Simulation summary

Within rev-vdW-DF2, BN(C(CH₃)(NCH₃))(CH₃) on Ru(10-15) is found to have a shortest bond from adsorbate B to surface Ru of 2.22 Å, a shortest bond from adsorbate N to surface Ru of 2.05 Å, a B-N bond length within the adsorbate of 1.50 Å, a longest N-C bond length within the adsorbate of 1.47 Å and a C-C bond length within the adsorbate of 1.50 Å.